Computed values

When TaV2SiC4 (P3m1, No. 156) is calculated with rSCAN (remark: doubtful: it includes the strain energy of another functional's geometry), the formation energy from the elements is -0.04 eV per atom.
When Hf3PtSe6Te2 (P2/m, No. 10) is calculated with rVV10, the formation energy from the elements is -0.94 eV per atom.
When BaSr2SnO (P4/mmm, No. 123) is calculated with DFT (r2SCAN), the formation energy from the elements is -1.65 eV per atom.
When Pt2CuZn (I4/mmm, No. 139) is calculated with r2SCAN+SOC, the formation energy from the elements is -0.39 eV per atom.
We ran DFT-LDA on TaCoRh (C2/m, No. 12) and found that its formation energy from the elements is -0.41 eV per atom.
As measured, MnSiO3 (P-1) has a formation enthalpy of -2.738 eV/atom (298 K). When MnSiO3 (R-3) is calculated with DFT (PBEsol), the formation energy from the elements is -2.18 eV per atom.
When ScWO4 (Cmmm) is calculated with hybrid DFT (HSE06), the formation energy from the elements is -2.67 eV per atom.
We ran PET-MAD-S 1.6+D3(BJ) (machine-learned potential) on Ba2SrCa3As6 (R32) and found that its formation energy from the elements is -1.31 eV per atom.
We ran DFT-LDA on PdNiGa2 (P4/mmm, No. 123) (remark: doubtful: it includes the strain energy of another functional's geometry) and found that its formation energy from the elements is -0.48 eV per atom.
When CdAlInO4 (Imma, No. 74) is calculated with r2SCAN+D3(BJ), the formation energy from the elements is -2.19 eV per atom.
When In2Al2PBi3 (R3m) is calculated with r2SCAN+D3(BJ), the formation energy from the elements is -0.04 eV per atom.
When Sn2SiGeSe6 (P2_1, No. 4) is calculated with DFT-LDA (remark: doubtful: it includes the strain energy of another functional's geometry), the formation energy from the elements is -0.34 eV per atom.
When La2CdCu (P4/mmm, No. 123) is calculated with hybrid DFT (HSE06), the formation energy from the elements is -0.25 eV per atom.
When C4Nb7Mo (P3m1) is calculated with DFT (PBEsol), the formation energy from the elements is -0.51 eV per atom.
When V2Ru2CoPt3 (Fmmm, No. 69) is calculated with hybrid DFT (HSE06), the formation energy from the elements is -0.30 eV per atom.
When MoNiAl2 (Fm-3m, No. 225) is calculated with DFT (r2SCAN), the formation energy from the elements is -0.22 eV per atom.
We ran DFT (PBEsol) on AgGeNS (C2/c, No. 15) and found that its formation energy from the elements is 0.17 eV per atom.
When BaPt2B2C (I4/mmm, No. 139) is calculated with MS-PBEl, the formation energy from the elements is -0.37 eV per atom.
When GaAl3SbAs3 (R3m) is calculated with DFT (r2SCAN), the formation energy from the elements is -0.50 eV per atom.
We ran DFT-LDA on GePtO4 (I4_1md, No. 109) (remark: doubtful: it includes the strain energy of another functional's geometry) and found that its formation energy from the elements is -1.49 eV per atom.
We ran PET-MAD-S 1.6 (machine-learned potential) on HgGa4P4Se (R3m) and found that its formation energy from the elements is -0.44 eV per atom.
When Ti2GaB6 (R-3m, No. 166) is calculated with PET-OMat-S (machine-learned potential), the formation energy from the elements is -0.47 eV per atom.
When Cd4S2SeTe (P3m1, No. 156) is calculated with hybrid DFT (HSE06), the formation energy from the elements is -0.67 eV per atom.
We ran DFT-LDA on NaCaSb (F-43m, No. 216) and found that its formation energy from the elements is -0.82 eV per atom.
When WTiSn2S8 (C2/m) is calculated with DFT (PBEsol), the formation energy from the elements is -0.65 eV per atom.
We ran DFT-LDA on PdRh2Pt (I-4m2, No. 119) (remark: doubtful: it includes the strain energy of another functional's geometry) and found that its formation energy from the elements is 0.04 eV per atom.
We ran DFT (PBEsol) on MgAg2SnSe4 (I-4, No. 82) and found that its formation energy from the elements is -0.45 eV per atom.
We ran DFT-LDA on HfSc3Ni2 (Fmm2, No. 42) (remark: doubtful: it includes the strain energy of another functional's geometry) and found that its formation energy from the elements is -0.27 eV per atom.
We ran DFT (PBEsol) on AuSeO3 (P2_1/m, No. 11) and found that its formation energy from the elements is -0.24 eV per atom.
When Ge3Si2 (R-3m, No. 166) is calculated with hybrid DFT (HSE06), the formation energy from the elements is 0.02 eV per atom.
When TiRhPtAl (I-4m2, No. 119) is calculated with r2SCAN-L, the formation energy from the elements is -0.98 eV per atom.
We ran SevenNet-l3i5 (machine-learned potential) on MgRh2PdB (P4/mmm) and found that its formation energy from the elements is -0.43 eV per atom.